Computed values

When Ti3Nb3Si2 (R32) is calculated with r2SCAN meta-GGA, the net spin moment is 0.1 Bohr magnetons per atom.
We ran r2SCAN+U+rVV10 on NiCsBr4 (C2/m, No. 12) and found that its net spin moment is 0.0 Bohr magnetons per atom.